First-principles data

According to CHGNet 0.3.0+D3(BJ) (machine-learned potential), γ-InSe (R3m) (-3% uniaxial strain along [1-100]) has a strain energy E_s of 1.292 meV atom⁻¹ and a tension-positive uniaxial stress of -0.439 GPa.
According to rVV10, Sn₂O₃ (R3̄, rhombohedral) (-1.2% biaxial strain parallel to (0001)) has a strain energy E_s of 2.646 meV atom⁻¹ and a half-trace of the in-plane stress tensor (compression negative) of -2.059 GPa.
According to PET-OMat-S (machine-learned potential), ordered AlP₀.₇₅As₀.₂₅ (Amm2, orthorhombic) (-1.5% biaxial strain parallel to (010)) has a strain energy E_s of 5.015 meV atom⁻¹ and a half-trace of the in-plane stress tensor (compression negative) of -2.494 GPa.
At the PET-MAD-S 1.6+D3(BJ) (machine-learned potential) level, GeAsSe (Pnna, orthorhombic) (+3% equibiaxial strain in (001), other strain components zero) shows a strain energy E_s of 13.51 meV atom⁻¹ and a half-trace of the in-plane stress tensor (compression negative) of 2.652 GPa.
At the r2SCAN level, Pb₂AlTaO₆ (Fm3̄m, cubic) (-3% biaxial strain parallel to (001)) shows a strain energy E_s of 23.90 meV atom⁻¹ and a half-trace of the in-plane stress tensor (compression negative) of -10.89 GPa.
According to r2SCAN, zinc-blende BeTe (applied [110]–[001] shear of +1.12%) has a strain energy E_s of 0.462 meV atom⁻¹ and a shear stress τ of 0.582 GPa.
According to PBEsol, ordered Mg₀.₅Zn₀.₅PbAs₂ (I4̄, tetragonal) (+2.4% axial strain along [100] at fixed cross-section) has a strain energy E_s of 3.135 meV atom⁻¹ and a tension-positive uniaxial stress of 1.511 GPa.
At the PBEsol level, ordered CaS₀.₅Se₀.₅ (R3̄m, rhombohedral) (-1.5% biaxial strain parallel to (0001)) shows a strain energy E_s of 3.831 meV atom⁻¹ and a half-trace of the in-plane stress tensor (compression negative) of -1.668 GPa.